LiCdF3 (space group Pm-3m) / HSE06@PBE / calculated E_gap: 4.39 eV
Ba2PCl (space group R-3m), -1.5% biaxial strain in the (10-10) plane / AM05 / calculated E_gap: 1.32 eV
W3Hf5Si6Ge2 (space group Pmm2, #25), uniaxially strained by -1.2% along [010] / GGA-PBEsol / calculated E_gap: 0.00 eV
Al3PAs2 (space group P3m1) / HSE / calculated E_gap: 2.14 eV